| Crystal | Case | Method | Remark | Energy of the heaped or upright form less the flat-lying form [eV] |
|---|---|---|---|---|
| Ti5 cluster on Ru(0001) | unreacted with the surface | RPBE | the same calculation in r2SCAN+rVV10 missed its lab check | 3.21 |